formula	space group	system	functional	remark	result
Rh3Co7	#187	nickel at the rhodium position (Ni_{Rh}) (site 1 of 2), x_Ni = 16.7%	HISS	doubtful: the cells may be in different spin or electronic states, so their differences needn't come from the stated change	density of states within about 0.4 eV of the Fermi level 0.284 states/eV per atom; spin polarisation near the Fermi level -15.23 %; net spin moment of the cell 30.05 μB; largest spin moment on one atom 2.250 μB
ordered Sn0.25Ge0.75	#12	neutral germanium-site vacancy (V_{Ge}) (site 3 of 6), 32-atom supercell	PBEsol	doubtful: it relaxed to a cell whose proportions differ from the given one's by over 8%	density of states within about 0.4 eV of the Fermi level 0.233 states/eV per atom
CuIn	#12	germanium at the indium position (Ge_{In}) (next to 6 Cu and 6 In), substitution level 1/15	HSE06	-	density of states within about 0.4 eV of the Fermi level 0.219 states/eV per atom
NbSn2S3Se3	#156	tellurium at the selenium position (Te_{Se}) (site 1 of 3), substitution level 1/12	HSE06+D3(BJ)	-	density of states within about 0.4 eV of the Fermi level 0.174 states/eV per atom
Pt4Ni4Ge5Si3	Cm	-	HSE12s	-	density of states within about 0.4 eV of the Fermi level 0.238 states/eV per atom
Ti2AlN	#160	neutral titanium-site vacancy (V_{Ti}) (site 1 of 2), 28-atom supercell	HSE06	-	density of states within about 0.4 eV of the Fermi level 0.328 states/eV per atom
PtPdGe2	#31	-	r²SCAN	-	density of states within about 0.4 eV of the Fermi level 0.267 states/eV per atom; shear modulus (Hill average) 60.86 GPa; Young's modulus (Hill average) 160.6 GPa; Poisson's ratio (Hill average) 0.319; longitudinal speed of sound in a polycrystal 4.484 km/s; transverse speed of sound in a polycrystal 2.312 km/s
B1 InP	-	iridium at the indium position (Ir_{In}), x_Ir = 6.25%	r²SCAN	-	density of states within about 0.4 eV of the Fermi level 0.408 states/eV per atom
Y3Si2	#127	aluminum at the silicon position (Al_{Si}), x_Al = 12.5%	r²SCAN	-	density of states within about 0.4 eV of the Fermi level 0.778 states/eV per atom
Ca2TaPt3Si4	#115	neutral silicon-site vacancy (V_{Si}) (site 1 of 3), 40-atom supercell	PBEsol	-	density of states within about 0.4 eV of the Fermi level 0.431 states/eV per atom
Ti3Se5	P-1	neutral Ti vacancy (site 3 of 4), 32-atom cell	LDA	-	density of states within about 0.4 eV of the Fermi level 0.574 states/eV per atom
MoP2	#36	arsenic at the phosphorus position (As_{P}) (5-fold site), x_As = 12.5%	r²SCAN	-	density of states within about 0.4 eV of the Fermi level 0.172 states/eV per atom
TiTaCo2Al4	#99	zinc at the aluminum position (Zn_{Al}) (next to 4 Co and 4 Ti), x_Zn = 6.25%	r²SCAN	-	density of states within about 0.4 eV of the Fermi level 0.632 states/eV per atom
HfIrNi2Ge2	#99	-	BLYP	-	density of states within about 0.4 eV of the Fermi level 0.740 states/eV per atom
La2Rh4AgSb3	#115	yttrium at the lanthanum position (Y_{La}), substitution level 1/8	PBEsol	-	density of states within about 0.4 eV of the Fermi level 0.610 states/eV per atom
Sc2ZrN2	#166	indium at the scandium position (In_{Sc}), substitution level 1/14	PBEsol	-	density of states within about 0.4 eV of the Fermi level 0.511 states/eV per atom
Ti5Ge3	#162	-	AM05	-	density of states within about 0.4 eV of the Fermi level 0.773 states/eV per atom
ScPt2Zn3	#191	neutral antisite zinc on the platinum sublattice (Zn_{Pt}), 36-atom supercell	PBEsol	-	density of states within about 0.4 eV of the Fermi level 0.486 states/eV per atom
Sr6CuAg5Zn6	#189	-	r²SCAN	-	density of states within about 0.4 eV of the Fermi level 0.608 states/eV per atom; energy of mixing from SrAgZn and SrCuZn in the P-62m structure -6.714 meV/atom
ordered Sn0.2Ge0.8	#8	neutral germanium-site vacancy (V_{Ge}) (site 6 of 8), 30-atom supercell	LDA	-	density of states within about 0.4 eV of the Fermi level 0.200 states/eV per atom
La5Pt2Sn	Fmmm	Sr substituting for La (3-fold site), 1 in 20	HSE06	-	density of states within about 0.4 eV of the Fermi level 0.752 states/eV per atom
CaAgTl2Al	#22	-	SOGGA11	-	density of states within about 0.4 eV of the Fermi level 0.346 states/eV per atom
ordered Sr0.5Ca0.5RuGe	#99	neutral antisite calcium on the strontium sublattice (Ca_{Sr}), 24-atom supercell	N12	-	density of states within about 0.4 eV of the Fermi level 0.499 states/eV per atom
CaNi3Al2	#191	neutral nickel-site vacancy (V_{Ni}), 36-atom supercell	HSE06	-	density of states within about 0.4 eV of the Fermi level 0.285 states/eV per atom